Calculated properties

According to r2SCAN, rock salt AlN with Zn on 12.5% of the cation sites and Ge on 12.5% of the cation sites (stress-free, one quasi-random Al36Zn6Ge6N48 cell) (remark: the same calculation in r2SCAN+rVV10 missed its lab check) has an energy relative to the wurtzite phase of 482.8 meV per formula unit. According to r2SCAN, rock salt AlN with P on 2.08% of the anion sites (σ = 0, Al48PN47 supercell) (remark: the same calculation in r2SCAN+rVV10 missed its lab check) has an energy relative to the wurtzite phase of 391.1 meV per formula unit. At the PBEsol level, zinc blende GaN co-doped with 12.5% Mg and 4.17% W on the cation sites (fully relaxed, single Ga40Mg6W2N48 SQS) (remark: not checked against measurements) shows an energy relative to the wurtzite phase of 14.8 meV per formula unit. At the LDA level, zinc blende ZnS with Cd on 8.33% of the cation sites (stress-free, one quasi-random Zn44Cd4S48 cell) (remark: not checked against measurements) shows an energy relative to the wurtzite phase of -6.6 meV per formula unit. At the r²SCAN+rVV10 level, (Zn, Sn) co-doped layered hexagonal AlN with 25% Zn and 25% Sn on the cation sites, layers held flat (fully relaxed, single Al24Zn12Sn12N48 SQS) (remark: not checked against measurements) shows an energy relative to the wurtzite phase of 293.7 meV per formula unit. At the HSE06 on r²SCAN+rVV10 geometries level, zinc blende Al0.67Sc0.33N with Zn on 8.33% of the cation sites and O on 8.33% of the anion sites (stress-free, one quasi-random Al28Sc16Zn4N44O4 cell) (remark: not checked against measurements) shows an energy relative to the wurtzite phase of 109.3 meV per formula unit. At the r²SCAN+rVV10 level, Ce-doped rocksalt Zn0.67Mg0.33O with Ce on 4.17% of cation sites and charge-compensating cation vacancies on 4.17% (fully relaxed, single Zn28Mg16Ce2O48 SQS) (remark: this method missed its lab check) shows an energy relative to the wurtzite phase of -19.6 meV per formula unit. According to PBEsol, zinc blende AlN with Fe on 4.17% of the cation sites (stress-free, one quasi-random Al46Fe2N48 cell) (remark: not checked against measurements) has an energy relative to the wurtzite phase of 39.7 meV per formula unit.